Computed values

gas-phase dissociative ionization e⁻ + SnMe(SiH3) → SnMe + SiH3⁺ + 2 e⁻
functional: PBE0-D3(BJ)//ωB97X-D3(BJ)
remark: not checked against measurements
reaction threshold energy from thermochemistry at 0 K: 10.39 eV

the gas-phase dissociative electron attachment e⁻ + SnH3(NCO) → SnH3 + NCO⁻
functional: CCSD(T)//ωB97X-D3(BJ)
remark: not checked against measurements
reaction threshold energy from thermochemistry at 0 K: 0.36 eV

gas-phase dissociative ionization e⁻ + Zn(NHMe) → Zn⁺ + NHMe + 2 e⁻
functional: B2GP-PLYP-D3(BJ)//ωB97X-D3(BJ)
remark: not checked against measurements
reaction threshold energy from thermochemistry at 0 K: 9.96 eV

dissociative attachment process e + POCl<sub>2</sub> → O⁻ + PCl<sub>2</sub> in the gas phase
functional: CCSD(T)//ωB97X-D3(BJ)
remark: not checked against measurements
reaction threshold energy from thermochemistry at 0 K: 3.41 eV

non-resonant production of the fragment ion pair Mo⁺ + O<sub>2</sub>CH⁻ by electron impact on gaseous Mo(O<sub>2</sub>CH)
functional: B2GP-PLYP-D3(BJ)//ωB97X-D3(BJ)
remark: not checked against measurements
reaction threshold energy from thermochemistry at 0 K: 7.29 eV

dissociative attachment of a free electron to GeOF (gas phase, products GeO⁻ and F)
functional: B2GP-PLYP-D3(BJ)//ωB97X-D3(BJ)
remark: not checked against measurements
reaction threshold energy from thermochemistry at 0 K: 2.11 eV

SeF<sub>4</sub> + O⁺ + 2e⁻ channel in the electron ionization of gas-phase SeOF<sub>4</sub>
functional: PBE0-D3(BJ)//ωB97X-D3(BJ)
remark: not checked against measurements
reaction threshold energy from thermochemistry at 0 K: 15.62 eV

gas-phase dissociative ionization e⁻ + BH2(OtBu) → BH2⁺ + OtBu + 2 e⁻
functional: B2GP-PLYP-D3(BJ)//ωB97X-D3(BJ)
remark: not checked against measurements
reaction threshold energy from thermochemistry at 0 K: 14.20 eV

BH + Cl⁺ + 2e⁻ channel in the electron ionization of gas-phase BHCl
functional: CCSD(T)//ωB97X-D3(BJ)
remark: not checked against measurements
reaction threshold energy from thermochemistry at 0 K: 17.18 eV

gas-phase dissociative electron attachment e⁻ + HMe-amd → CH3NC(CH3)NH⁻ + CH3, parent molecule: N,N'-dimethylacetamidine
functional: ωB97M-V//ωB97X-D3(BJ)
remark: not checked against measurements
reaction threshold energy from thermochemistry at 0 K: 1.47 eV

the gas-phase dissociative electron attachment e⁻ + GeHFCl2 → GeHFCl + Cl⁻
functional: CCSD(T)//ωB97X-D3(BJ)
remark: not checked against measurements
reaction threshold energy from thermochemistry at 0 K: 0.56 eV

gas-phase dissociative electron attachment e⁻ + SnMe(NH2)2 → Sn(NH2)2 + CH3⁻
functional: CCSD(T)//ωB97X-D3(BJ)
remark: not checked against measurements
reaction threshold energy from thermochemistry at 0 K: 0.76 eV

gas-phase dissociative ionization e⁻ + BMeCl2 → BMeCl + Cl⁺ + 2 e⁻
functional: PBE0-D3(BJ)//ωB97X-D3(BJ)
remark: not checked against measurements
reaction threshold energy from thermochemistry at 0 K: 18.11 eV

gas-phase dissociative electron attachment e⁻ + HNEtMe → NHEt⁻ + CH3, parent molecule: ethylmethylamine
functional: B2GP-PLYP-D3(BJ)//ωB97X-D3(BJ)
remark: not checked against measurements
reaction threshold energy from thermochemistry at 0 K: 2.82 eV

dissociative attachment process e + MoHF<sub>3</sub> → F⁻ + MoHF<sub>2</sub> in the gas phase
functional: B2GP-PLYP-D3(BJ)//ωB97X-D3(BJ)
remark: not checked against measurements
reaction threshold energy from thermochemistry at 0 K: 1.84 eV

the gas-phase ion-pair formation e⁻ + ZrF4(OMe2) → ZrF3(OMe2)⁺ + F⁻ + e⁻
functional: B2GP-PLYP-D3(BJ)//ωB97X-D3(BJ)
remark: not checked against measurements
reaction threshold energy from thermochemistry at 0 K: 9.12 eV

dissociative attachment process e + Co(O)H<sub>2</sub> → H⁻ + Co(O)H in the gas phase
functional: CCSD(T)//ωB97X-D3(BJ)
remark: not checked against measurements; some of this molecule's thresholds have a large triples correction; spin-contaminated; a species has a lower, rearranged form; the neutral has a lower form
reaction threshold energy from thermochemistry at 0 K: 0.87 eV

gas-phase dissociative ionization e⁻ + iPrNH2 → (CH3)2CNH2 + H⁺ + 2 e⁻, parent molecule: isopropylamine
functional: ωB97M-V//ωB97X-D3(BJ)
reaction threshold energy from thermochemistry at 0 K: 17.25 eV

gas-phase DI channel e⁻ + SnH<sub>3</sub>F → 2e⁻ + SnH<sub>2</sub>F⁺ + H
functional: CCSD(T)//ωB97X-D3(BJ)
remark: not checked against measurements
reaction threshold energy from thermochemistry at 0 K: 11.26 eV

gas-phase dissociative ionization e⁻ + BMe2(AsH3) → BMe(AsH3)⁺ + CH3 + 2 e⁻
functional: CCSD(T)//ωB97X-D3(BJ)
remark: not checked against measurements; the neutral has a lower form
reaction threshold energy from thermochemistry at 0 K: 10.10 eV

the gas-phase dissociative electron attachment e⁻ + AlH2(NMe2) → AlH2⁻ + NMe2
functional: r2SCAN-D4//ωB97X-D3(BJ)
remark: not checked against measurements
reaction threshold energy from thermochemistry at 0 K: 2.84 eV

dissociative attachment of a free electron to OsOCl<sub>3</sub> (gas phase, products OsCl<sub>3</sub>⁻ and O)
functional: ωB97M-V//ωB97X-D3(BJ)
remark: not checked against measurements
reaction threshold energy from thermochemistry at 0 K: 1.83 eV

gas-phase ion-pair formation e⁻ + Ru(acac)2(CO)2 → Ru(acac)2(CO)⁻ + CO⁺ + e⁻, acac: acetylacetonato
functional: r2SCAN-D4//ωB97X-D3(BJ)
remark: not checked against measurements
reaction threshold energy from thermochemistry at 0 K: 14.70 eV

the gas-phase dissociative electron attachment e⁻ + BCl(OEt) → BCl⁻ + OEt
functional: PBE0-D3(BJ)//ωB97X-D3(BJ)
remark: not checked against measurements; a structure keeps a stray imaginary mode
reaction threshold energy from thermochemistry at 0 K: 4.14 eV